DFT results

Task: estimate the LDA result for PbSn₂ZnSe₄ (space group #99).
Answer: electronic density of states near the Fermi level (within about 0.2 eV) 0.097 states/eV per atom

Task: estimate the r²SCAN result for quaternary Heusler MnFeCoGa (+1.5% biaxial (001) strain at constant perpendicular cell length).
Answer: electronic density of states near the Fermi level (within about 0.2 eV) 0.680 states/eV per atom, ⟨vF⟩ 3.386 10⁵ m/s, spin polarization near the Fermi level -42.47 %, maximum local spin moment 3.314 μ_B and ΔE vs. the undeformed cell -10.97 meV per atom

Q: What does r²SCAN give for Y₃NiCd₂ (space group #164) (lattice fixed to that of Y₃PtCd₂)?
A: The electronic density of states near the Fermi level (within about 0.2 eV) is 0.624 states/eV per atom.

Task: estimate the HSE result for ScRu2 (space group Fd-3m).
Answer: electronic density of states near the Fermi level (within about 0.2 eV) 0.596 states/eV per atom, modulus of rigidity (Hill average) 44.71 GPa, VRH Young's modulus 125.3 GPa, C11 245.6 GPa, C12 193.6 GPa and C44 64.23 GPa